Computed values

clean (-111) face of HfO2 in the monoclinic phase, surface Hf atom (bonded to 5 O, and to Cl of the adsorbate; 0.9 Å below the adsorbate-free surface's top heavy atom; one of 2 alike) beside the adsorbed product of the step HfCl3* → HfCl2* + Cl* (earlier: HfCl4 dissociates at its bond to Cl), coverage 0.76 per nm² by PBEsol ΔSCF on r2SCAN+rVV10 geometries (remark: its lab check passed, but had no case like this; the product may have lower forms; less sure for a transition metal in a compound) → core-level Hf 4f7/2 binding-energy shift (relative to the substrate's own line) 0.11 eV